Simulation summary

## Sr2NiSbO6 [I4/m]
r2SCAN+U results
calculated lowest direct bandgap: 0.79 eV

## Ba3GeWO8 [R3m]
HSE06 results
calculated lowest direct bandgap: 5.00 eV

## Ti2O3 [No. 15]
r2SCAN+U results
calculated lowest direct bandgap: 0.88 eV

## Bi2Te3 [No. 12]
r2SCAN+rVV10 results
calculated lowest direct bandgap: 0.50 eV
lab value: Bi2Te3 (R-3m): smallest direct gap 0.18 eV

## MoCu3Cl6 [No. 157]
r2SCAN+U+rVV10 results
calculated lowest direct bandgap: 2.41 eV

## Bi2K3Br9 [No. 150]
HSE06 results
calculated lowest direct bandgap: 3.50 eV

## TaKB2O6 [No. 31]
r2SCAN results
calculated lowest direct bandgap: 4.47 eV

## ZnB2S4 [No. 82]
r2SCANh results
calculated lowest direct bandgap: 3.65 eV
D_calc: 3.26 g/cm^3
signed distance to the hull of all other phases (positive above): 33 meV atom⁻¹

## NbSeBr [P-1], no spin
r2SCAN results
calculated lowest direct bandgap: 0.33 eV

## Na2HPO4 [No. 4]
HSE06 results
calculated lowest direct bandgap: 6.82 eV

## Cs2RbScBr6 [Fm-3m]
r2SCAN+rVV10 results
calculated lowest direct bandgap: 3.77 eV

## defect chalcopyrite Al2CdS4 [No. 82]
r2SCANh results
calculated lowest direct bandgap: 4.07 eV
D_calc: 3.06 g/cm^3
signed distance to the hull of all other phases (positive above): -43 meV atom⁻¹
lab value: band gap 4.2 eV (tetragonal, approximate), density 3.06 g/cm³ (thiogallate)